| Crystal | System | Theory | Remark | Result |
|---|---|---|---|---|
| free-standing (11-20) film of 3 cation layers cut from hexagonal (P-3m1) La2O3 | indexed on a 3.9 × 3.9 × 6.1 Å cell, bare | r2SCAN+rVV10 | this method missed its lab check | deviation of the cation interplanar spacing d_1,2 from its bulk value (planes indexed from the surface, averaged over the two film surfaces) -3.3 % |
| a free-standing (112) film of 7 cation layers cut from tetragonal (P42/nmc) Hf0.5Zr0.5O2 | indexed on a 3.6 × 3.6 × 5.2 Å cell, Hf and Zr in alternate planes, bare | r2SCAN+rVV10 | this method missed its lab check; the film left that phase as it relaxed, and what it became depends on the search | deviation of the cation interplanar spacing d_1,2 from its bulk value (planes indexed from the surface, averaged over the two film surfaces) -19.0 %; deviation of the cation interplanar spacing d_2,3 from its bulk value (planes indexed from the surface, averaged over the two film surfaces) 15.8 %; deviation of the cation interplanar spacing d_3,4 from its bulk value (planes indexed from the surface, averaged over the two film surfaces) -2.7 % |
| substrate-free ZrO2 film 2 cation layers thick, cut parallel to the (110) plane of the tetragonal P42/nmc crystal | indexed on a 3.6 × 3.6 × 5.2 Å cell, with 2 × (O replaced by 2 F) on each face per 26 Å² cell | r2SCAN+rVV10 | not checked against measurements; the film left that phase as it relaxed, and what it became depends on the search | deviation of the cation interplanar spacing d_1,2 from its bulk value (planes indexed from the surface, averaged over the two film surfaces) 11.1 % |
| (0001) slab in vacuum with 6 cation layers cleaved from bulk wurtzite AlN (space group P6_3mc) | 2×2 cell, with 3 × (Cl⁻ added on the positive face and H⁺ added on the negative face) per 33 Å² cell | r2SCAN+rVV10 | not checked against measurements | interlayer relaxation between cation layers 1 and 2 relative to the bulk (numbered from the positive polar surface) 1.3 %; interlayer relaxation between cation layers 2 and 3 relative to the bulk (numbered from the positive polar surface) 0.4 %; interlayer relaxation between cation layers 3 and 4 relative to the bulk (numbered from the positive polar surface) 0.4 %; interlayer relaxation between cation layers 4 and 5 relative to the bulk (numbered from the positive polar surface) 0.5 %; interlayer relaxation between cation layers 5 and 6 relative to the bulk (numbered from the positive polar surface) 0.6 % |
| vacuum-separated HfO2 (110) slab containing 8 cation planes and constructed from the non-centrosymmetric orthorhombic structure (space group Pca2_1) | polar axis c, with 1 × (O replaced by NH) on each face per 36 Å² cell | r2SCAN+rVV10 | not checked against measurements | deviation of the cation interplanar spacing d_1,2 from its bulk value (planes indexed from the surface, averaged over the two film surfaces) -15.4 %; deviation of the cation interplanar spacing d_2,3 from its bulk value (planes indexed from the surface, averaged over the two film surfaces) 6.7 %; deviation of the cation interplanar spacing d_3,4 from its bulk value (planes indexed from the surface, averaged over the two film surfaces) -4.7 %; deviation of the cation interplanar spacing d_4,5 from its bulk value (planes indexed from the surface, averaged over the two film surfaces) 2.8 % |
| unsupported 6-cation-layer slab model of the brookite TiO2 (001) surface | indexed on a 9.2 × 5.4 × 5.1 Å cell, with 2 NH3 taken up on each face per 50 Å² cell | r2SCAN+rVV10 | not checked against measurements | deviation of the cation interplanar spacing d_1,2 from its bulk value (planes indexed from the surface, averaged over the two film surfaces) -0.4 %; deviation of the cation interplanar spacing d_2,3 from its bulk value (planes indexed from the surface, averaged over the two film surfaces) 0.3 %; deviation of the cation interplanar spacing d_3,4 from its bulk value (planes indexed from the surface, averaged over the two film surfaces) -0.6 % |
| a free-standing (-201) film of 6 cation layers cut from β (C2/m) Ga2O3 | indexed on a 12.2 × 3.0 × 5.8 Å cell, at -2% biaxial strain, bare | r2SCAN+rVV10 | this method missed its lab check | deviation of the cation interplanar spacing d_1,2 from its bulk value (planes indexed from the surface, averaged over the two film surfaces) -28.0 %; deviation of the cation interplanar spacing d_2,3 from its bulk value (planes indexed from the surface, averaged over the two film surfaces) 6.2 %; deviation of the cation interplanar spacing d_3,4 from its bulk value (planes indexed from the surface, averaged over the two film surfaces) -0.6 % |
| (100) slab in vacuum with 5 cation layers cleaved from bulk rock-salt ZnO (space group Fm-3m) | bare | r2SCAN+rVV10 | this method missed its lab check | deviation of the cation interplanar spacing d_1,2 from its bulk value (planes indexed from the surface, averaged over the two film surfaces) -1.8 %; deviation of the cation interplanar spacing d_2,3 from its bulk value (planes indexed from the surface, averaged over the two film surfaces) 0.3 % |
| (0001) slab in vacuum with 6 cation layers cleaved from bulk wurtzite GaN (space group P6_3mc) | 2×2 cell, with 3 × (F⁻ added on the positive face and H⁺ added on the negative face) per 35 Å² cell | r2SCAN+rVV10 | not checked against measurements | interlayer relaxation between cation layers 1 and 2 relative to the bulk (numbered from the positive polar surface) -0.1 %; interlayer relaxation between cation layers 2 and 3 relative to the bulk (numbered from the positive polar surface) -0.1 %; interlayer relaxation between cation layers 3 and 4 relative to the bulk (numbered from the positive polar surface) -0.1 %; interlayer relaxation between cation layers 4 and 5 relative to the bulk (numbered from the positive polar surface) 0.0 %; interlayer relaxation between cation layers 5 and 6 relative to the bulk (numbered from the positive polar surface) 0.2 % |